We ran r2SCAN meta-GGA on tetragonal MgCu$_{2}$SiS$_{4}$ (space group I$\bar{4}$2m) (biaxially strained by +2.25% in the (001) plane, cell otherwise fixed) and found that its low-frequency dielectric constant is 8.6.